Computed values

[r²SCAN+rVV10] Be2 F7 K3 (C2): formation energy = -3.36 eV/atom
[hybrid DFT (HSE06)] N1 Si1 (Pbca): formation energy = -0.88 eV/atom
[r²SCAN+rVV10] Cl3 Li1 (C2/m): formation energy = -1.10 eV/atom
[DFT (r2SCAN)] Mg2 Rh1 Sb1 (F-43m): formation energy = -0.28 eV/atom
[DFT (r2SCAN)] Ni5Be2H2 (I4/mmm): formation energy = -0.20 eV/atom
[DFT (r2SCAN)] Sc1 Tc4 Zr1 (P63mc): formation energy = -0.35 eV/atom
[DFT (r2SCAN)] La1 O6 Pb1 Sb1 (P312): formation energy = -2.04 eV/atom
[DFT (r2SCAN)] Li1 P1 Ru1 (P4/nmm): formation energy = -0.78 eV/atom
[r²SCAN+rVV10] Al1 Cd1 S1 Sb1 (R3m): formation energy = -0.56 eV/atom
[DFT (r2SCAN)] Cs1 O3 Ta1 (R3m): formation energy = -2.64 eV/atom
[DFT (PBE)] ZrNbGaC (P-3m1): formation energy = -0.64 eV/atom
[DFT (PBEsol)] Tb2Cd3Si3O12 (Ia-3d): formation energy = -2.52 eV/atom